First-principles data

compound & functional & d_min(O–Ir), adsorbate O to surface Ir [Å] & d_min(C–Ir), adsorbate C to surface Ir [Å] & longest O-C bond length in the adsorbate [Å] & intramolecular C–C bond length of the adsorbed species [Å] & C-F bond length of the adsorbed species [Å] \\
\hline
CF2C(O)O on Ir(100) & rev-vdW-DF2 & 2.11 & 2.09 & 1.32 & 1.51 & 1.36 \\